FeGa5U (P4/mmm, No. 123), +1% uniaxial strain along [110] | PBEsol | mean transverse strain: -0.247 %
Cd4SSe2Te (P-4m2, No. 115), +1% uniaxial strain along [001] | Stillinger-Weber (force field) | energy relative to the unstrained cell: 0.528 meV/atom | uniaxial stress, positive in tension: 0.601 GPa
Ge2Mg (P42/mnm, No. 136) | r2SCAN+rVV10 | density of states within about 0.2 eV of the Fermi level: 0.411 states/eV per atom
TiTaFeCo (F-43m) | r2SCAN | transverse speed of sound in a polycrystal: 2.884 km/s | elastic Debye temperature: 399.5 K
CoCu3Pt4 (P4/mmm) | EAM (force field) | elastic constant C44: 85.47 GPa | Poisson's ratio (Hill average): 0.374 | longitudinal speed of sound in a polycrystal: 4.080 km/s | transverse speed of sound in a polycrystal: 1.830 km/s | elastic Debye temperature: 262.6 K
HfMoN6Zr4 (C2/m, No. 12) | vdW-DF-C09 | density of states within about 0.4 eV of the Fermi level: 0.327 states/eV per atom
delafossite AlCuO2 (R-3m, No. 166), -2% uniaxial strain along [0001] | HSE06 | calculated band gap: 3.69 eV
AlAuCu2 (P21/m, No. 11) | EAM (force field) | elastic Debye temperature: 233.4 K
C2SiV (R3m, No. 160) | PET-OMat-S (machine-learned potential) (remark: without LO-TO splitting) | highest zone-center phonon frequency: 754 cm-1
MgSe6SiY2 (R-3, No. 148) | PBEsol | formation energy: -1.17 eV/atom
Al3Ga3Ir2Rh4 (Pmmm, No. 47) | r2SCAN+SOC (remark: doubtful: it includes the strain energy of another functional's geometry) | formation energy: -0.86 eV/atom
Y2Mo2C3 (C2/m) | AM05 | density of states within about 0.2 eV of the Fermi level: 0.312 states/eV per atom
Cu7Ni (I4/mmm, No. 139) | EAM (force field) | volume: 11.7 Å³/atom
Al2Au5Ca2 (P4/mmm, No. 123), -0.5% biaxial strain in the (100) plane | SG4 | volume: 19.7 Å³/atom
KN3 (R-3m, No. 166) | HSEsol | calculated band gap: 5.47 eV
BrLaNiO6 (P312, No. 149) | HISS (remark: not the ground state) | net magnetic moment: 0.22 μB/atom
C2Mn4PSe (P-6m2, No. 187) | HSE06 (remark: doubtful) | bulk modulus: 98 GPa
Ir3PdSi4Sm2 (P-4m2, No. 115) | PBEsol | volume: 16.9 Å³/atom
Mg2SiO4 (I-42d) | PBEsol | static dielectric constant: 9.4; vs expt.: Mg2SiO4 (Pnma): static permittivity = 6.22
Cl3Sc (Pmmn, No. 59) | optPBE-vdW | median energy of the optical transitions: 6.801 eV
Ag2CuSiTe4 (I-42m, No. 121) | PBEsol | volume: 27.8 Å³/atom
RhCoAl2 (Fm-3m) | MACE-MPA-0 (machine-learned potential) | formation energy: -0.82 eV/atom
HfMn2Al5 (I4/mmm) | MS-B86bl (remark: doubtful: it includes the strain energy of another functional's geometry) | formation energy: -0.37 eV/atom
Co7Ti (P-6m2, No. 187) | r2SCAN+rVV10 (remark: doubtful) | net magnetic moment: 1.22 μB/atom
PbSn2Te5Zn2 (I4mm, No. 107) | r2SCAN | density of states within about 0.2 eV of the Fermi level: 0.142 states/eV per atom
AsIn4N2Sb (P-4m2, No. 115) | SCAN (remark: doubtful: it includes the strain energy of another functional's geometry) | formation energy: 0.12 eV/atom
In2B3N4As (Imm2), +4.5% biaxial strain in the (001) plane, other dimensions held | N12 (remark: doubtful: the k-mesh, or the interpolation on it, may be too coarse) | density of states within about 0.2 eV of the Fermi level: 0.232 states/eV per atom
Cd3Se2Te (P3m1, No. 156) | r2SCAN | calculated smallest direct gap: 0.553 eV
AlBa2GeP (P21/m, No. 11) | LDA | formation energy: -0.79 eV/atom
Al5Pt (P-3m1, No. 164) | rev-vdW-DF2 | calculated band gap: 0.00 eV
CdN2V3 (P63/mmc, No. 194) | PBEsol | formation energy: -0.89 eV/atom
CdCu2GeSe2Te2 (Fmm2, No. 42), -1.6% uniaxial strain along [100] | r2SCAN | density of states within about 0.2 eV of the Fermi level: 0.024 states/eV per atom | energy relative to the unstrained cell: 1.404 meV/atom | uniaxial stress, positive in tension: -1.064 GPa